r²SCAN+rVV10//rev-vdW-DF2 gives the reaction [AlH(CH3)2]3(g) + RuO4(g) → RuAl(s) + 2 Al(CH3)3(g) + 5/4 O2(g) + 3/2 H2O(g) (remark: this method missed its lab check, putting depositions too far uphill) an electronic reaction energy of -0.98 eV, a reaction free energy with each gas at 1 bar (200 °C) of -2.88 eV, a reaction free energy with each gas at 1 bar (300 °C) of -3.30 eV and a reaction free energy with each gas at 1 bar (400 °C) of -3.71 eV.
DD-PBE0 on HSE06 geometries predicts that a vacancy of Ga next to interstitial H in beta-Ga2O3 (C2/m) (charge -1, spin 1/2, on the Ga site with 4 O at a mean 1.84 Å, about Cs symmetry, nucleus: O with 4 Ga at 1.87 to 2.09 Å, 2.74 Å from the atom with the most spin, mean of 2 alike) has an isotropic ¹⁷O hyperfine coupling a of -4.42 MHz, an axial ¹⁷O hyperfine coupling b (A∥ = a + 2b) of -4.66 MHz, a quadrupole coupling eQVzz/h of ¹⁷O of -2.32 MHz and a net spin on the atom (in its Voronoi cell) of 0.024 electrons.
harmonic transition-state theory on optB88-vdW//rev-vdW-DF2 gives AlHCl(ads) → AlCl(ads) + H(ads) on the W(110) surface (remark: the same calculation in rev-vdW-DF2 missed its lab check on barriers; no saddle, as the path falls straight to the products) a log10 of the forward rate constant in s⁻¹ (200 °C) of 12.0, a log10 of the forward rate constant in s⁻¹ (300 °C) of 12.1, a log10 of the forward rate constant in s⁻¹ (400 °C) of 12.2 and a log10 of the backward rate constant in s⁻¹ (300 °C, per site at unit coverages) of 10.9.
ωB97M-V//ωB97X-D3(BJ) predicts that gaseous IrH(CO) (name: carbonylhydridoiridium) (remark: not checked against measurements; includes a large, rough spin-orbit shift) has an adiabatic electron affinity of 2.10 eV.
HSE06 on r²SCAN geometries predicts that bulk GaAs (F-43m) in which Al substitutes for 6.25% of the Ga (N_Al = 1.4×10²¹ cm⁻³) (neutral dopants in a periodic supercell, undoped r2SCAN lattice parameters, without SOC) (remark: not checked against measurements) has a number of free carriers per dopant in the host's bands of 0.00, a calculated band gap of the undoped host of 1.300 eV and a calculated gap between the doped cell's filled and empty bands (at the sampled k-points) of 1.392 eV.
HSE06 on r²SCAN geometries gives an O atom (bonded to 2 In and 2 Zn at 1.90 to 2.33 Å) in low-density non-crystalline InGaZnO4 (mass density 5.53 g/cm³) (defect-free, melt-quenched sample 6) (remark: such values missed their lab check; a learned potential made the glass) a quadrupole coupling C_Q of ¹⁷O of 2.58 MHz.
transition-state theory on rev-vdW-DF2//r²SCAN+rVV10 gives the reaction Ru(dmbd)(CO)3 → Ru(dmbd)(CO)2* + CO* (dissociative adsorption; dmbd = 2,3-dimethylbutadiene) on bare Pt(111) (1.07 nm² cell) (remark: r2SCAN+rVV10 missed its lab check on barriers; its electronic state is in doubt) a log10 of the rate constant of crossing the barrier in s⁻¹ (from the adsorbed state, 100 °C) of 11.2, a log10 of the rate constant of crossing the barrier in s⁻¹ (from the adsorbed state, 200 °C) of 11.6, a log10 of the rate constant of crossing the barrier in s⁻¹ (from the adsorbed state, 300 °C) of 11.8 and a log10 of the rate constant of crossing the barrier in s⁻¹ (from the adsorbed state, 400 °C) of 12.0.
PBEsol on HSE06 geometries gives a Sb dopant on a N site in wurtzite gallium mononitride (charge +2, spin 1, about C1 symmetry, nucleus: Ga with 3 N at 1.91 Å and 1 Sb at 2.55 Å, 2.55 Å from the atom with the most spin) (remark: the ground state is unsure) a quadrupole coupling eQVzz/h of ⁶⁹Ga of 53.4 MHz and a net spin on the atom (in its Voronoi cell) of 0.070 electrons.